Crystal, Space group, Theory, DOS at EF [per eV per atom]
orthorhombic AgAu3Zn2, Cmmm, r2SCAN, 0.24
monoclinic GeIrS4, C2/m, r2SCAN+rVV10, 0.79
orthorhombic RbCoNp2S4, Cmcm, r2SCAN, 0.20
tetragonal Nb2Pt9Cu, P4/mmm, r2SCAN, 0.43
orthorhombic LaNi6Sn6, Immm, r2SCAN, 0.47
Mg2Au3In, P4/mmm, r2SCAN, 0.27
Sr2Pd4Al3, Cmce, r2SCAN, 0.42
trigonal TiTa2Mo6, P-31m, r2SCAN, 0.64
orthorhombic Y3ScP4, Cmmm, r2SCAN, 0.080
Sr2Mg4Pt3, P-62m, r2SCAN, 0.32
orthorhombic ordered Hf0.5Ti0.5Cu, Pmmn, r2SCAN, 0.54
tetragonal Sc2Pd2Au, P4/mbm, r2SCAN, 0.72